DFT results

At the DFT (PBEsol) level, Ag1 Pd1 Ti8 Zn2 in I4/mmm, no. 139 (under uniaxial strain of +1% in the [001] direction) shows a volume of 15.9 Å³/atom.